Ta3WV4Ge4 [I4mm] by MACE-MPA-0 (machine-learned potential) (remark: doubtful: the cell and its end members may not have kept one structure) → mixing energy relative to TaVGe and WVGe in the P4/nmm structure 4.576 meV per atom